Computed values

With GW (G0W0 from r2SCAN), we obtain for Ag2SrF8 (#97) a computed E_gap of 5.47 eV.
Calculations on Ca2CoWO6 (P21/c) with HSE06 yield a computed E_gap of 3.59 eV.
Calculations on ZnMg11Sr (#12) with r2SCAN yield a computed E_gap of 0.00 eV.
Calculations on In8CoHo2 (#123) with r2SCAN (remark: 4f levels left out) yield a computed E_gap of 0.00 eV.
With HSE06, we obtain for PaAc2K2Te6 (#12) a computed E_gap of 2.40 eV.
Calculations on CH3Br (#36) with HSE06 yield a computed E_gap of 5.95 eV.
With r2SCAN, we obtain for UPa3Na4N8 (#166) a computed E_gap of 1.22 eV.
Calculations on DyCu2Si2 (I4/mmm) with r2SCAN (remark: 4f levels left out) yield a computed E_gap of 0.00 eV.
Calculations on IrH7F12 (#12) with HSE06 yield a computed E_gap of 2.04 eV.
Calculations on NpLi2S3 (#12) with HSE06 yield a computed E_gap of 2.53 eV.
Calculations on CrSrO4 (#141) with HSE06 yield a computed E_gap of 3.86 eV. When CrSrO4 (P21/c) is measured, the band gap is 2.44 eV.
With r2SCAN, we obtain for YCo2Ga2B (P4/mmm) a computed E_gap of 0.00 eV.